{"formula": "monoclinic ordered Ge0.5Si2.5N4", "sg": "Pm, No. 6", "case": "-3% biaxial strain in the (010) plane", "xc": "GFN1-xTB (tight binding)", "volume [Å³ per atom]": 11}
{"formula": "orthorhombic Ag12Sn3Sb", "sg": "Pmm2, No. 25", "case": "+1% uniaxial strain along [100]", "xc": "PBEsol", "density of states within about 0.4 eV of the Fermi level [states/eV per atom]": 0.255, "energy relative to the unstrained cell [meV/atom]": 0.506, "uniaxial stress, positive in tension [GPa]": 0.829}
{"formula": "cubic PbTiO3", "sg": "Pm-3m, No. 221", "experimental value": "PbTiO3 (P4mm): formation enthalpy -1195 kJ/mol (298 K)", "xc": "PBEsol", "energy of formation [eV per atom]": -2.4}
{"formula": "rhombohedral ZrWSiN", "sg": "R3m, No. 160", "case": "at 5 GPa", "xc": "LDA", "change in volume [%]": -2.216}
{"formula": "rhombohedral CoAg", "sg": "R-3m, No. 166", "case": "+2.25% uniaxial strain along [0001], other dimensions held", "xc": "PBEsol", "net moment [μB per atom]": 0.9}
{"formula": "HfGe2Si3N8", "sg": "C2", "case": "-3% biaxial strain in the (001) plane, other dimensions held", "xc": "PBEsol", "remark": "doubtful", "hole mass (harmonic mean over directions) [m_e]": 1.259}
{"formula": "trigonal SnSi5C6", "sg": "P3m1, No. 156", "case": "at 3 GPa", "xc": "PBEsol", "mean electron mass [electron masses]": 0.41}
{"formula": "tetragonal Li3PS4", "sg": "I-42m, No. 121", "case": "+0.75% biaxial strain in the (110) plane", "xc": "MACE-MPA-0 (machine-learned potential)", "volume [Å³ per atom]": 20}
{"formula": "hexagonal WZrS4", "sg": "P-6m2, No. 187", "case": "on the lattice of WMoS4", "xc": "PBE+D3(BJ)", "mean distance to the nearest neighbour [Å]": 2.444, "mean distance from the Zr site to its 6 nearest neighbours [Å]": 2.484}
{"formula": "monoclinic CoPtPd2Si4", "sg": "Pm, No. 6", "xc": "WC", "density of states within about 0.2 eV of the Fermi level [states/eV per atom]": 0.267}
{"formula": "tetragonal InLiO", "sg": "P4/mmm, No. 123", "case": "-1.5% biaxial strain in the (001) plane", "xc": "PBEsol", "volume [Å³ per atom]": 13}
{"formula": "tetragonal ordered HfSn0.5Si0.5O4", "sg": "I-4m2, No. 119", "xc": "PET-OMat-S (machine-learned potential)", "remark": "without LO-TO splitting", "top optical phonon [cm⁻¹]": 916}
{"formula": "tetragonal AuO2", "sg": "P42/mnm, No. 136", "xc": "LDA", "density of states within about 0.2 eV of the Fermi level [states/eV per atom]": 0.300, "energy relative to the Cmcm structure [meV/atom]": -157.1}
{"formula": "tetragonal Cs3BrI2", "sg": "I4/mmm, No. 139", "xc": "r2SCAN", "energy of formation [eV per atom]": -2.0}
{"formula": "rhombohedral ordered Sn0.5Ge0.5Te", "sg": "R-3m, No. 166", "case": "+3.6% biaxial strain in the (0001) plane, other dimensions held", "xc": "PBE0", "calculated smallest direct gap [eV]": 1.217}
{"formula": "W2CoCu", "sg": "P4/mmm", "xc": "PET-OMat-S (machine-learned potential)", "energy of formation [eV per atom]": 0.2}